Simulation summary

Nb$_5$B$_6$(010)/Cu(110) stack, fit 2 | r2SCAN+rVV10 | work of separation: 3.85 J/m^2 | minimum distance across the interface d$_{min}$: 2.12 Å | Φ(Nb$_5$B$_6$) − Φ(Cu): -0.693 eV
MgSe(100)/InGaP$_2$(100) [zincblende (110)] stack | r2SCAN+rVV10 | work of separation: 0.736 J/m^2 | minimum distance across the interface d$_{min}$: 2.63 Å | potential step due to the interface dipole: -0.827 eV
SrGeTeO6(11-20) [P312]/LiCoO2(10-14) [R-3m] interface, fit 2 | r2SCAN+rVV10 | work of separation: 2.03 J/m^2 | minimum distance across the interface d$_{min}$: 1.83 Å | potential step due to the interface dipole: 0.753 eV
ScAl$_3$(100)/HfN(100) stack | r2SCAN+rVV10 | work of separation: 1.95 J/m^2 | minimum distance across the interface d$_{min}$: 2.52 Å | Φ(ScAl$_3$) − Φ(HfN): 2.24 eV